elementary step CCHCH(O)CC* + * → CCCHO* + CHC* on Ru(10$\bar{1}$5)
functional: harmonic transition-state theory on RPBE//rev-vdW-DF2
log10(k$_1$/s⁻¹), forward step, T = 200 °C: 6.0
log10(k$_1$/s⁻¹), forward step, T = 300 °C: 7.5
log10(k$_1$/s⁻¹), forward step, T = 400 °C: 8.5
log10(k$_{rev}$/s⁻¹) at 300 °C, per site at unit coverages: -3.6